GaNbO4 (space group C2/m), (001) plane strained biaxially by +4.5%, remaining dimensions unchanged by DFT (PBEsol) (remark: doubtful) → electron effective mass 1.33 m0
GdAu6Si2 (space group P4/mmm) by HSE06 hybrid DFT → E_f -0.3 eV per atom
WSnPt2S8 (space group C2/m) by PET-OMat-S (machine-learned potential) (remark: without LO-TO splitting) → highest phonon wavenumber at q = 0 (without LO–TO splitting) 332 1/cm
Co4NiVS8 (space group R3m) by r2SCAN meta-GGA → a-axis length 6.795 Å, lattice parameter c 15.80 Å, ρ_calc 4.745 g/cm^3, average nearest-neighbor distance ⟨dNN⟩ 2.196 Å, d_min(Ni–first shell) 2.111 Å, maximum distance from Ni to its first-shell neighbors 2.151 Å
MoCo2Cu (space group I4/mmm) by HSE06 hybrid DFT (remark: without LO-TO splitting) → highest phonon wavenumber at q = 0 (without LO–TO splitting) 260 1/cm
Ba2TaNbO7 (space group Amm2), cell parameters taken from Sr2TaNbO7 by DFT (PBEsol) → electron effective mass 0.78 m0
Cs2SnCl4I2 (space group I4/mmm) by r2SCAN meta-GGA → reflectance at 589 nm 11.68 %, index of refraction n for 589 nm light 2.037, imaginary refractive index (589 nm) 0.048, index of refraction n for 193 nm light 2.065, imaginary refractive index (193 nm) 1.043
Nb2Ir3Ru3 (space group P-3m1) by MACE-MPA-0 (machine-learned potential) → G_VRH 135.9 GPa, VRH-averaged elastic modulus E 356.7 GPa, single-crystal elastic constant C11 521.5 GPa, single-crystal elastic constant C12 231.6 GPa, single-crystal elastic constant C13 199.4 GPa, single-crystal elastic constant C33 550.7 GPa